First-principles data

Within r²SCAN, Pd3Si (No. 221) (on the lattice of Ni3Si) is found to have a mean distance to the nearest neighbour of 2.450 Å and a mean distance from the Pd site to its 12 nearest neighbours of 2.450 Å. Ho2CN2O2 (No. 164) (at 5 GPa) was studied in PBEsol, where its largest spin moment on one atom equals 3.841 μB. Ag2HgSiSSe3 (Cm) was studied in LDA, where its calculated band gap equals 0.00 eV. Co2WSi2 (No. 139) was studied in HSE06, where its calculated band gap equals 0.00 eV.